Calculated properties

Mg3Y3CuGe2 (P-62m), neutral Cu-on-Y antisite, 27-atom cell; r2SCAN; near-Fermi-level density of states (DOS, window half-width ≈ 0.4 eV): 0.296 states/eV per atom